Task: estimate the HSE06 result for the neutral Pd vacancy (site 3 of 5) in tetragonal MgPd14In [P4/mmm] (simulation box of 32 atoms).
Answer: electronic DOS in a window of about ±0.4 eV centered on the Fermi energy 0.787 states/eV per atom

Q: What does HSE06 give for Ge substituting for C (next to 2 Hf, 1 Mo and 3 Zr) in HfZr2MoC4 [P-1] (1 in 16)?
A: The electronic DOS in a window of about ±0.4 eV centered on the Fermi energy is 0.266 states/eV per atom.

Q: What does GGA-PBEsol give for neutral antisite Ta on the W sublattice (site 1 of 2) in orthorhombic Ta3W2N5 [Amm2] (simulation box of 50 atoms)?
A: The electronic DOS in a window of about ±0.4 eV centered on the Fermi energy is 0.323 states/eV per atom.

Q: What does GGA-PBEsol give for Bi substituting for Y (site 2 of 2) in Y3SnTe2 [C2/m] (1 in 15)?
A: The electronic DOS in a window of about ±0.4 eV centered on the Fermi energy is 0.343 states/eV per atom.

Task: estimate the MS-B86bl result for Zr incorporated on the Ta sublattice in orthorhombic Hf2TaMoSi2 [Pmc21] (sublattice concentration 1/4).
Answer: electronic DOS in a window of about ±0.4 eV centered on the Fermi energy 0.360 states/eV per atom

Task: estimate the HSE06 result for trigonal Al5Si [P31m].
Answer: electronic DOS in a window of about ±0.4 eV centered on the Fermi energy 0.382 states/eV per atom

Q: What does GGA-PBEsol give for Br incorporated on the S sublattice in tetragonal Mn2GeS4 [I41/amd] (sublattice concentration 1/16)?
A: The electronic DOS in a window of about ±0.4 eV centered on the Fermi energy is 0.608 states/eV per atom, the spin polarisation of the electronic states near the Fermi level is -9.28 %, the total magnetic moment per cell is 28.29 μB and the maximum local spin moment is 3.511 μB.

Task: estimate the GGA-PBEsol result for CaCo2SiGe [I4mm].
Answer: electronic DOS in a window of about ±0.4 eV centered on the Fermi energy 0.522 states/eV per atom

Task: estimate the GGA-PBEsol result for Sc substituting for Fe in FeSi2 [P4/mmm] (1 in 8).
Answer: electronic DOS in a window of about ±0.4 eV centered on the Fermi energy 0.493 states/eV per atom, spin polarisation of the electronic states near the Fermi level 11.14 %, total magnetic moment per cell 2.175 μB and maximum local spin moment 0.370 μB

Q: What does OFR2 give for YSi3 [I4/mmm]?
A: The electronic DOS in a window of about ±0.4 eV centered on the Fermi energy is 0.376 states/eV per atom.

Task: estimate the r²SCAN result for monoclinic BaSr2Mg [C2/m].
Answer: electronic DOS in a window of about ±0.4 eV centered on the Fermi energy 1.105 states/eV per atom

Q: What does r²SCAN give for Au incorporated on the Rh sublattice (site 1 of 3) in tetragonal Y2Rh4AlGe3 [P-4m2] (x_Au = 25%)?
A: The electronic DOS in a window of about ±0.4 eV centered on the Fermi energy is 0.578 states/eV per atom.

Task: estimate the vdW-DF3-opt2 result for Ti2CN [P3m1].
Answer: electronic DOS in a window of about ±0.4 eV centered on the Fermi energy 0.317 states/eV per atom

Q: What does BEEF-vdW give for a neutral Mn vacancy in MnRh [Pm-3m] (32-atom cell)?
A: The electronic DOS in a window of about ±0.4 eV centered on the Fermi energy is 0.874 states/eV per atom, the spin polarisation of the electronic states near the Fermi level is 66.08 %, the total magnetic moment per cell is 59.26 μB and the maximum local spin moment is 3.441 μB.

Q: What does r2SCAN+rVV10 give for Sb incorporated on the Mo sublattice in D019 MoCo3 (sublattice concentration 1/6)?
A: The electronic DOS in a window of about ±0.4 eV centered on the Fermi energy is 0.765 states/eV per atom, the spin polarisation of the electronic states near the Fermi level is -14.05 %, the total magnetic moment per cell is 10.66 μB and the maximum local spin moment is 0.825 μB.

Q: What does GGA-PBEsol give for Hf2NbGe [P4/mmm]?
A: The electronic DOS in a window of about ±0.4 eV centered on the Fermi energy is 0.744 states/eV per atom.